Calculations on a Zn atom (with a share of the trapped electrons; neighbours O at 1.95 and 1.96 Å; nearest metal In at 2.72 Å; 1.53 Å from the defect) at an O vacancy with one H 3.5 Å away (charge -1; as H on metal; the missing O was bonded to 1 In and 3 Zn; the metals nearest to the vacant site are Zn at 1.5 Å, Zn at 2.0 Å, Zn at 2.1 Å, In at 2.1 Å and In at 3.5 Å) in amorphous In-Zn-O with In:Zn = 1:3 with r²SCAN ΔSCF (remark: not checked against measurements; a learned potential made the glass; it may ionize in a larger cell; metals trap two of the electrons, and in HSE06 such forms are almost never as stable as charge +1; without the cell's charged background, about 0.2 eV higher per unit of positive charge) yield a zinc 2p core-level binding energy minus its mean value in the film without defects of 0.26 eV.